First-principles data

## (10-10) rhombohedral BiSn₃Te₄ surface (space group R-3m, No. 166), d_slab = 5.3 Å
DFT-HSE06 results
remark: doubtful: it includes the strain energy of another functional's geometry
surface energy: 0.1 J/m2

## (0 0 1) tetragonal Pt₄Rh₅ surface (space group I4/mmm, No. 139), d_slab = 7.7 Å
MS1 results
remark: doubtful: it includes the strain energy of another functional's geometry
surface energy: 2.5 J/m2

## (1 0 0) tetragonal ordered In₀.₈Al₀.₂P surface (space group I-4m2, No. 119), d_slab = 6.1 Å
DFT-r2SCAN results
surface energy: 0.8 J/m2

## (1 1 0) cubic PtRhScMg surface (space group F-43m, No. 216), d_slab = 6.7 Å
DFT-HSE06 results
remark: doubtful: it includes the strain energy of another functional's geometry
surface energy: 1.6 J/m2

## (1 1 0) tetragonal MgBa surface (space group P4/mmm, No. 123), d_slab = 12.2 Å
rMS-RPBEl results
surface energy: 0.4 J/m2

## (1 1 0) tetragonal InIr₄Sc₅ surface (space group P4/mmm, No. 123), d_slab = 8.8 Å
DFT-PBEsol results
surface energy: 1.8 J/m2

## (10-10) rhombohedral Ni₂RhBa₂ surface (space group R-3m, No. 166), d_slab = 3.7 Å
HISS results
remark: doubtful: it includes the strain energy of another functional's geometry
surface energy: 0.4 J/m2

## Ge2SeTe (space group Cm), (010) surface, 4.0 Å film
PET-MAD-S 1.6 (machine-learned potential) results
surface energy: 0.2 J/m2

## (1 0 0) tetragonal Ga₂Co₂Y surface (space group P4/nmm, No. 129), d_slab = 6.0 Å
DFT-HSE06 results
remark: doubtful: it includes the strain energy of another functional's geometry
surface energy: 1.7 J/m2

## HfTiCoIn (space group P4mm), (110) surface, 8.4 Å film
PET-OMat-S (machine-learned potential) results
surface energy: 1.2 J/m2

## (0 0 1) tetragonal HgTl₂SiSe₄ surface (space group I-42m, No. 121), d_slab = 13.4 Å
DFT (LDA) results
remark: doubtful: it includes the strain energy of another functional's geometry
surface energy: 0.8 J/m2

## (1 0 0) tetragonal B₃N₂As surface (space group I-4m2, No. 119), d_slab = 5.7 Å
DFT-PBEsol results
surface energy: 0.7 J/m2